Crystal, System, Method, Remark, Result
"1,3-cyclohexadiene dissociation (C6H8* → cyclo-CH2CHCHCHCHCH* + H*) on Ir(211)", "chd: 1,3-cyclohexadiene", rev-vdW-DF2, this method missed its lab check, activation barrier from the adsorbed reactant 0.52 eV; energy of the transition state relative to the gas-phase reactant -2.90 eV
elementary step C5H6* → C5H5* + H* on the Al/Co-terminated (110) surface of CoAl, -, optB88-vdW//rev-vdW-DF2, the same calculation in rev-vdW-DF2 missed its lab check, activation barrier from the adsorbed reactant 0.81 eV; energy of the transition state relative to the gas-phase reactant -1.01 eV
dissociation of adsorbed Ta(CH3)2(NH3)Cl2 to adsorbed Ta(CH3)(NH3)Cl2 and CH3 on N-terminated ε-TaN(10-11), -, optB88-vdW//rev-vdW-DF2, the same calculation in rev-vdW-DF2 missed its lab check, activation barrier from the adsorbed reactant 0.46 eV
reaction MoH2Cp2* → MoH2(Cp)* + (Cp)* on Mo(110) precovered with 4.6 H per nm², simulation cell of 1.75 nm² in the surface plane, rev-vdW-DF2, this method missed its lab check on clean surfaces' barriers, activation barrier from the adsorbed reactant 0.26 eV; energy of the transition state relative to the gas-phase reactant -4.23 eV
HfHNCl(ads) → HfNCl(ads) + H(ads) on HfN(100) with mixed Hf/N termination, -, RPBE//rev-vdW-DF2, the program warned about an electronic state, activation barrier from the adsorbed reactant 1.12 eV
decomposition of adsorbed C2H5 to adsorbed CH3 and adsorbed CH2 on Al/Ni-terminated NiAl(110), -, rev-vdW-DF2, this method missed its lab check, activation barrier from the adsorbed reactant 1.40 eV
reaction CoCp(CO)2* → CoCp(CO)* + CO* on Co(0001), -, optB88-vdW//rev-vdW-DF2, the same calculation in rev-vdW-DF2 missed its lab check, activation barrier from the adsorbed reactant 0.13 eV; energy of the transition state relative to the gas-phase reactant -2.32 eV
reaction cyclo[CH2CH2CHCHCH]* → CpH* + H* on Sc/Si-terminated ScSi(010) (axes c < a < b), -, rev-vdW-DF2, "this method missed its lab check; the barrier may be too low, as DFT didn't follow the whole path", activation barrier from the adsorbed reactant 0.77 eV
*RuO2 → *RuO + *O on Ru(0001) predosed with nitrogen to 5.9 atoms nm⁻², simulation cell of 1.02 nm² in the surface plane, r2SCAN+rVV10//rev-vdW-DF2, the same calculation in rev-vdW-DF2 missed its lab check on clean surfaces' barriers, "activation barrier from the adsorbed reactant 0.51 eV; reverse activation barrier from the separately adsorbed products 0.95 eV; energy of the transition state less that on the clean surface, both relative to the gas 1.44 eV"
the reaction SiH2OC(CH3)(CHC(CH3)(O))* → acac* + SiH2* on Si-terminated NiSi2(111), acac: acetylacetonate, r2SCAN+rVV10//rev-vdW-DF2, the same calculation in rev-vdW-DF2 missed its lab check, activation barrier from the adsorbed reactant 1.28 eV
the reaction SiIOC(CH3)(CHC(CH3)(O))* → SiOC(CH3)(CHC(CH3)(O))* + I* on Ru/Si-terminated CsCl-type RuSi(110), -, optB88-vdW//rev-vdW-DF2, the same calculation in rev-vdW-DF2 missed its lab check, activation barrier from the adsorbed reactant 0.22 eV
reaction Cu(acac)2* → Cu(CH3C(O)CHC(CH2)O)(acac)* + H* on Al-terminated θ-CuAl2(001) precovered with 1.1 acac per nm², "1.83 nm² cell, acac: acetylacetonate", rev-vdW-DF2, this method missed its lab check on clean surfaces' barriers; it may split as it lands, activation barrier from the adsorbed reactant 0.90 eV
the reaction CH3CHCHC* → CH2CHCHC* + H* on Al/Sc-terminated Al3Sc(111), -, RPBE//rev-vdW-DF2, -, activation barrier from the adsorbed reactant 1.03 eV
AlCl2I(ads) → AlClI(ads) + Cl(ads) on RhAl(110) with mixed Al/Rh termination, -, r2SCAN+rVV10//rev-vdW-DF2, the same calculation in rev-vdW-DF2 missed its lab check; a pose with a barely broken bond is lower; the saddle has no imaginary mode on a rigid slab, activation barrier from the adsorbed reactant 0.00 eV
SiCl3N(CH3)2* → SiCl2N(CH3)2* + Cl* on the Si-terminated TaSi2(10-12) surface, -, optB88-vdW//rev-vdW-DF2, the same calculation in rev-vdW-DF2 missed its lab check, activation barrier from the adsorbed reactant 0.69 eV; energy of the transition state relative to the gas-phase reactant -0.16 eV
SiH3(ads) → SiH2(ads) + H(ads) on hexagonal MoSi2(10-11) (Si termination), -, optB88-vdW//rev-vdW-DF2, the same calculation in rev-vdW-DF2 missed its lab check, activation barrier from the adsorbed reactant 0.01 eV